We ran HSE06 on Cu2CdHfSe2Te2 [Fmm2] (remark: without LO-TO splitting) and found that its highest Γ-point phonon frequency is 227 cm^-1.
We ran GGA-PBEsol on Ca3SbBrCl2 [No. 123] (remark: without LO-TO splitting) and found that its highest Γ-point phonon frequency is 266 cm^-1.
We ran rev-vdW-DF2 on indium(II) telluride (InTe) [No. 160] (biaxial ε∥ = -3%, (0001) plane) (remark: without LO-TO splitting) and found that its highest Γ-point phonon frequency is 204 cm^-1.
We ran r²SCAN on the tantalum iron cobalt silicide TaFeCoSi [No. 216] (remark: without LO-TO splitting) and found that its highest Γ-point phonon frequency is 294 cm^-1.
When the indium gallium aluminum nitride InGaAl2N4 [No. 82] (biaxial ε∥ = -1.5%, (001) plane) is calculated with GGA-PBEsol (remark: without LO-TO splitting), the highest Γ-point phonon frequency is 718 cm^-1.
When Ca2BaSeO6 [No. 148] (biaxial ε∥ = -2%, (0001) plane) is calculated with HSE06 (remark: without LO-TO splitting), the highest Γ-point phonon frequency is 742 cm^-1.
We ran GGA-PBEsol on the molybdenum tungsten nitride MoW2N3 [No. 8] (remark: without LO-TO splitting) and found that its highest Γ-point phonon frequency is 526 cm^-1.
When the Li-Pd-Zn compound Li2Pd3Zn [No. 123] is calculated with HSE06 (remark: without LO-TO splitting), the highest Γ-point phonon frequency is 428 cm^-1.
We ran MACE-MPA-0 (machine-learned potential) on Ti4Se5 [I4/m] (remark: without LO-TO splitting) and found that its highest Γ-point phonon frequency is 190 cm^-1.
We ran PET-MAD-S 1.6+D3(BJ) (machine-learned potential) on the potassium beryllium antimonide KBeSb [No. 187] (remark: without LO-TO splitting) and found that its highest Γ-point phonon frequency is 498 cm^-1.
We ran optB88-vdW on ordered PbSi0.5Ge1.5 [No. 156] (remark: without LO-TO splitting) and found that its highest Γ-point phonon frequency is 282 cm^-1.
When the Au-Al compound Au2Al [No. 65] is calculated with r²SCAN (remark: without LO-TO splitting), the highest Γ-point phonon frequency is 258 cm^-1.
When MgHg4Se4Te [I-4m2] (+3.6% biaxial strain in the (001) plane, other dimensions held) is calculated with r²SCAN (remark: without LO-TO splitting), the highest Γ-point phonon frequency is 248 cm^-1.
When AgCuBaGeS3Se [No. 1] is calculated with GGA-PBEsol (remark: without LO-TO splitting), the highest Γ-point phonon frequency is 379 cm^-1.
We ran GGA-PBEsol on the barium tin tungsten oxide BaSnWO6 [No. 149] (constrained to the SrSnWO6 lattice) (remark: without LO-TO splitting) and found that its highest Γ-point phonon frequency is 789 cm^-1.
When AlGa3NSb3 [No. 8] is calculated with r²SCAN (remark: without LO-TO splitting), the highest Γ-point phonon frequency is 641 cm^-1.
When GaInPAs [No. 25] is calculated with PET-OMAD-S (machine-learned potential) (remark: without LO-TO splitting), the highest Γ-point phonon frequency is 315 cm^-1.
When In4Al2AsBi5 [No. 156] (constrained to the In4Al2AsSb5 lattice) is calculated with PET-MAD-S 1.6 (machine-learned potential) (remark: without LO-TO splitting), the highest Γ-point phonon frequency is 313 cm^-1.
We ran GGA-PBEsol on the zinc cobalt nitride Zn3CoN [No. 123] (+2% axial strain along [001] at fixed cross-section) (remark: without LO-TO splitting) and found that its highest Γ-point phonon frequency is 674 cm^-1.
We ran r²SCAN on Cs2SeI4 [No. 139] (biaxial ε∥ = -1.2%, (001) plane) (remark: without LO-TO splitting) and found that its highest Γ-point phonon frequency is 139 cm^-1.
When Nb2Hf2CN3 [No. 25] is calculated with PET-OMat-S (machine-learned potential) (remark: without LO-TO splitting), the highest Γ-point phonon frequency is 595 cm^-1.
We ran r²SCAN on Mg4CsPAs2 [No. 123] (biaxial ε∥ = -1%, (100) plane) (remark: without LO-TO splitting) and found that its highest Γ-point phonon frequency is 327 cm^-1.
When the vanadium tungsten silicide V2WSi6 [No. 21] is calculated with PET-OMat-S (machine-learned potential) (remark: without LO-TO splitting), the highest Γ-point phonon frequency is 436 cm^-1.
When chalcopyrite AgAlSe2 [I-42d] (+2% uniaxial strain along [001]) is calculated with r²SCAN (remark: without LO-TO splitting), the highest Γ-point phonon frequency is 357 cm^-1.